Compound & Symmetry & Theory & Magnetisation [T] & Spin polarisation at Fermi level [%] \\
\hline
FePdIrO₆ & P-31c & r2SCAN+U & 0.37 & 72 \\
Ba₂CaPdO₆ & Fm-3m & r2SCAN & 0.16 & -100 \\